At the binary-encounter-Bethe (BEB) theory on Hartree-Fock orbitals with an ωB97M-V threshold level, gaseous BeCl (name: beryllium monochloride) (remark: not checked against measurements) shows a 70 eV total electron ionisation (EI) cross-section of 5.31 Å², a 100 eV total electron ionisation (EI) cross-section of 4.95 Å², a 200 eV total electron ionisation (EI) cross-section of 3.70 Å², a 500 eV total electron ionisation (EI) cross-section of 2.08 Å² and a 1000 eV total electron ionisation (EI) cross-section of 1.24 Å².
According to binary-encounter-Bethe (BEB) theory on Hartree-Fock orbitals with an ωB97M-V threshold, gaseous Si(O)H (name: hydridooxosilicon) (remark: not checked against measurements) has a 70 eV total electron ionisation (EI) cross-section of 4.89 Å², a 100 eV total electron ionisation (EI) cross-section of 4.77 Å², a 200 eV total electron ionisation (EI) cross-section of 3.81 Å², a 500 eV total electron ionisation (EI) cross-section of 2.25 Å² and a 1000 eV total electron ionisation (EI) cross-section of 1.36 Å².
At the binary-encounter-Bethe (BEB) theory on Hartree-Fock orbitals with an ωB97M-V threshold level, gaseous NbOF (name: fluorooxoniobium) (remark: not checked against measurements; Hartree-Fock's electronic state may differ from DFT's) shows a 70 eV total electron ionisation (EI) cross-section of 6.60 Å², a 100 eV total electron ionisation (EI) cross-section of 6.70 Å², a 200 eV total electron ionisation (EI) cross-section of 5.73 Å², a 500 eV total electron ionisation (EI) cross-section of 3.60 Å² and a 1000 eV total electron ionisation (EI) cross-section of 2.24 Å².
At the binary-encounter-Bethe (BEB) theory on Hartree-Fock orbitals with an ωB97M-V threshold level, gaseous GeH2(AsH3) (name: (arsine)dihydridogermanium) (remark: not checked against measurements) shows a 70 eV total electron ionisation (EI) cross-section of 9.98 Å², a 100 eV total electron ionisation (EI) cross-section of 9.07 Å², a 200 eV total electron ionisation (EI) cross-section of 6.53 Å², a 500 eV total electron ionisation (EI) cross-section of 3.55 Å² and a 1000 eV total electron ionisation (EI) cross-section of 2.09 Å².
According to binary-encounter-Bethe (BEB) theory on Hartree-Fock orbitals with an ωB97M-V threshold, gaseous RuBr4 (name: ruthenium tetrabromide) (remark: not checked against measurements; Hartree-Fock's electronic state may differ from DFT's) has a 70 eV total electron ionisation (EI) cross-section of 19.5 Å², a 100 eV total electron ionisation (EI) cross-section of 18.5 Å², a 200 eV total electron ionisation (EI) cross-section of 14.3 Å², a 500 eV total electron ionisation (EI) cross-section of 8.18 Å² and a 1000 eV total electron ionisation (EI) cross-section of 4.91 Å².
According to binary-encounter-Bethe (BEB) theory on Hartree-Fock orbitals with an ωB97M-V threshold, gaseous WBr5 (name: tungsten pentabromide) (remark: not checked against measurements; its ionization threshold is unsure; Hartree-Fock's electronic state may differ from DFT's) has a 70 eV total electron ionisation (EI) cross-section of 23.1 Å², a 100 eV total electron ionisation (EI) cross-section of 21.8 Å², a 200 eV total electron ionisation (EI) cross-section of 16.5 Å², a 500 eV total electron ionisation (EI) cross-section of 9.35 Å² and a 1000 eV total electron ionisation (EI) cross-section of 5.58 Å².
At the binary-encounter-Bethe (BEB) theory on Hartree-Fock orbitals with an ωB97M-V threshold level, gaseous SbH2(tBu) (name: (tert-butyl)dihydridoantimony) (remark: not checked against measurements) shows a 70 eV total electron ionisation (EI) cross-section of 16.0 Å², a 100 eV total electron ionisation (EI) cross-section of 15.2 Å², a 200 eV total electron ionisation (EI) cross-section of 11.7 Å², a 500 eV total electron ionisation (EI) cross-section of 6.66 Å² and a 1000 eV total electron ionisation (EI) cross-section of 3.99 Å².
At the binary-encounter-Bethe (BEB) theory on Hartree-Fock orbitals with an ωB97M-V threshold level, gaseous SnH3(NMe2) (name: (dimethylamido)trihydridotin) (remark: not checked against measurements) shows a 70 eV total electron ionisation (EI) cross-section of 12.9 Å², a 100 eV total electron ionisation (EI) cross-section of 12.4 Å², a 200 eV total electron ionisation (EI) cross-section of 9.55 Å², a 500 eV total electron ionisation (EI) cross-section of 5.48 Å² and a 1000 eV total electron ionisation (EI) cross-section of 3.29 Å².
At the binary-encounter-Bethe (BEB) theory on Hartree-Fock orbitals with an ωB97M-V threshold level, gaseous CH3CF=CH2 (name: 2-fluoropropene) (remark: not checked against measurements) shows a 70 eV total electron ionisation (EI) cross-section of 7.64 Å², a 100 eV total electron ionisation (EI) cross-section of 7.70 Å², a 200 eV total electron ionisation (EI) cross-section of 6.41 Å², a 500 eV total electron ionisation (EI) cross-section of 3.90 Å² and a 1000 eV total electron ionisation (EI) cross-section of 2.41 Å².
According to binary-encounter-Bethe (BEB) theory on Hartree-Fock orbitals with an ωB97M-V threshold, gaseous SiCl2(thf) (name: dichloro(tetrahydrofuran)silicon) (remark: not checked against measurements) has a 70 eV total electron ionisation (EI) cross-section of 20.3 Å², a 100 eV total electron ionisation (EI) cross-section of 19.6 Å², a 200 eV total electron ionisation (EI) cross-section of 15.5 Å², a 500 eV total electron ionisation (EI) cross-section of 9.00 Å² and a 1000 eV total electron ionisation (EI) cross-section of 5.44 Å².
According to binary-encounter-Bethe (BEB) theory on Hartree-Fock orbitals with an ωB97M-V threshold, gaseous AlH3(NEtMe2) (name: (ethyldimethylamine)trihydridoaluminium (DMEAA)) (remark: not checked against measurements) has a 70 eV total electron ionisation (EI) cross-section of 16.9 Å², a 100 eV total electron ionisation (EI) cross-section of 16.3 Å², a 200 eV total electron ionisation (EI) cross-section of 12.7 Å², a 500 eV total electron ionisation (EI) cross-section of 7.33 Å² and a 1000 eV total electron ionisation (EI) cross-section of 4.41 Å².
According to binary-encounter-Bethe (BEB) theory on Hartree-Fock orbitals with an ωB97M-V threshold, gaseous BCl2(NEtMe) (name: dichloro(ethylmethylamino)borane) (remark: not checked against measurements) has a 70 eV total electron ionisation (EI) cross-section of 17.4 Å², a 100 eV total electron ionisation (EI) cross-section of 17.0 Å², a 200 eV total electron ionisation (EI) cross-section of 13.4 Å², a 500 eV total electron ionisation (EI) cross-section of 7.85 Å² and a 1000 eV total electron ionisation (EI) cross-section of 4.75 Å².
According to binary-encounter-Bethe (BEB) theory on Hartree-Fock orbitals with an ωB97M-V threshold, gaseous SiH3(NC4H8) (name: (pyrrolidino)silane) (remark: not checked against measurements) has a 70 eV total electron ionisation (EI) cross-section of 16.1 Å², a 100 eV total electron ionisation (EI) cross-section of 15.6 Å², a 200 eV total electron ionisation (EI) cross-section of 12.2 Å², a 500 eV total electron ionisation (EI) cross-section of 7.12 Å² and a 1000 eV total electron ionisation (EI) cross-section of 4.29 Å².
At the binary-encounter-Bethe (BEB) theory on Hartree-Fock orbitals with an ωB97M-V threshold level, gaseous RhO2 (name: rhodium dioxide) (remark: not checked against measurements; its ionization threshold is unsure; Hartree-Fock's electronic state may differ from DFT's) shows a 70 eV total electron ionisation (EI) cross-section of 6.62 Å², a 100 eV total electron ionisation (EI) cross-section of 6.86 Å², a 200 eV total electron ionisation (EI) cross-section of 6.03 Å², a 500 eV total electron ionisation (EI) cross-section of 3.87 Å² and a 1000 eV total electron ionisation (EI) cross-section of 2.43 Å².
At the binary-encounter-Bethe (BEB) theory on Hartree-Fock orbitals with an ωB97M-V threshold level, gaseous BMe2I (name: iododimethylborane) (remark: not checked against measurements) shows a 70 eV total electron ionisation (EI) cross-section of 12.8 Å², a 100 eV total electron ionisation (EI) cross-section of 12.1 Å², a 200 eV total electron ionisation (EI) cross-section of 9.15 Å², a 500 eV total electron ionisation (EI) cross-section of 5.17 Å² and a 1000 eV total electron ionisation (EI) cross-section of 3.09 Å².
At the binary-encounter-Bethe (BEB) theory on Hartree-Fock orbitals with an ωB97M-V threshold level, gaseous InCl(PH3) (name: chloro(phosphine)indium) (remark: not checked against measurements) shows a 70 eV total electron ionisation (EI) cross-section of 12.4 Å², a 100 eV total electron ionisation (EI) cross-section of 11.8 Å², a 200 eV total electron ionisation (EI) cross-section of 9.10 Å², a 500 eV total electron ionisation (EI) cross-section of 5.31 Å² and a 1000 eV total electron ionisation (EI) cross-section of 3.23 Å².
At the binary-encounter-Bethe (BEB) theory on Hartree-Fock orbitals with an ωB97M-V threshold level, gaseous ZnH(SH) (name: hydrido(sulfanyl)zinc) (remark: not checked against measurements) shows a 70 eV total electron ionisation (EI) cross-section of 7.33 Å², a 100 eV total electron ionisation (EI) cross-section of 7.00 Å², a 200 eV total electron ionisation (EI) cross-section of 5.58 Å², a 500 eV total electron ionisation (EI) cross-section of 3.45 Å² and a 1000 eV total electron ionisation (EI) cross-section of 2.18 Å².
According to binary-encounter-Bethe (BEB) theory on Hartree-Fock orbitals with an ωB97M-V threshold, gaseous ReO2(OMe) (name: methoxodioxorhenium) (remark: not checked against measurements; Hartree-Fock's electronic state may differ from DFT's) has a 70 eV total electron ionisation (EI) cross-section of 10.4 Å², a 100 eV total electron ionisation (EI) cross-section of 10.6 Å², a 200 eV total electron ionisation (EI) cross-section of 9.06 Å², a 500 eV total electron ionisation (EI) cross-section of 5.64 Å² and a 1000 eV total electron ionisation (EI) cross-section of 3.50 Å².
At the binary-encounter-Bethe (BEB) theory on Hartree-Fock orbitals with an ωB97M-V threshold level, gaseous ScH(NHMe)2 (name: hydridobis(methylamido)scandium) (remark: not checked against measurements; Hartree-Fock's electronic state may differ from DFT's) shows a 70 eV total electron ionisation (EI) cross-section of 14.7 Å², a 100 eV total electron ionisation (EI) cross-section of 14.3 Å², a 200 eV total electron ionisation (EI) cross-section of 11.4 Å², a 500 eV total electron ionisation (EI) cross-section of 6.68 Å² and a 1000 eV total electron ionisation (EI) cross-section of 4.06 Å².
At the binary-encounter-Bethe (BEB) theory on Hartree-Fock orbitals with an ωB97M-V threshold level, gaseous Si2Br6 (name: hexabromodisilane) (remark: not checked against measurements) shows a 70 eV total electron ionisation (EI) cross-section of 27.3 Å², a 100 eV total electron ionisation (EI) cross-section of 25.7 Å², a 200 eV total electron ionisation (EI) cross-section of 19.2 Å², a 500 eV total electron ionisation (EI) cross-section of 10.8 Å² and a 1000 eV total electron ionisation (EI) cross-section of 6.38 Å².
At the binary-encounter-Bethe (BEB) theory on Hartree-Fock orbitals with an ωB97M-V threshold level, gaseous WCl4 (name: tungsten tetrachloride) (remark: not checked against measurements; Hartree-Fock's electronic state may differ from DFT's) shows a 70 eV total electron ionisation (EI) cross-section of 16.0 Å², a 100 eV total electron ionisation (EI) cross-section of 15.5 Å², a 200 eV total electron ionisation (EI) cross-section of 12.2 Å², a 500 eV total electron ionisation (EI) cross-section of 7.08 Å² and a 1000 eV total electron ionisation (EI) cross-section of 4.27 Å².
According to binary-encounter-Bethe (BEB) theory on Hartree-Fock orbitals with an ωB97M-V threshold, gaseous SiH(NHMe) (name: hydrido(methylamido)silicon) (remark: not checked against measurements) has a 70 eV total electron ionisation (EI) cross-section of 9.09 Å², a 100 eV total electron ionisation (EI) cross-section of 8.62 Å², a 200 eV total electron ionisation (EI) cross-section of 6.60 Å², a 500 eV total electron ionisation (EI) cross-section of 3.77 Å² and a 1000 eV total electron ionisation (EI) cross-section of 2.26 Å².
According to binary-encounter-Bethe (BEB) theory on Hartree-Fock orbitals with an ωB97M-V threshold, gaseous MnCl(CO)4 (name: tetracarbonylchloromanganese) (remark: not checked against measurements; its ionization threshold is unsure; Hartree-Fock's electronic state may differ from DFT's) has a 70 eV total electron ionisation (EI) cross-section of 15.3 Å², a 100 eV total electron ionisation (EI) cross-section of 15.8 Å², a 200 eV total electron ionisation (EI) cross-section of 13.7 Å², a 500 eV total electron ionisation (EI) cross-section of 8.71 Å² and a 1000 eV total electron ionisation (EI) cross-section of 5.46 Å².
At the binary-encounter-Bethe (BEB) theory on Hartree-Fock orbitals with an ωB97M-V threshold level, gaseous OsI3 (name: osmium triiodide) (remark: not checked against measurements; Hartree-Fock's electronic state may differ from DFT's) shows a 70 eV total electron ionisation (EI) cross-section of 19.4 Å², a 100 eV total electron ionisation (EI) cross-section of 18.0 Å², a 200 eV total electron ionisation (EI) cross-section of 13.4 Å², a 500 eV total electron ionisation (EI) cross-section of 7.51 Å² and a 1000 eV total electron ionisation (EI) cross-section of 4.47 Å².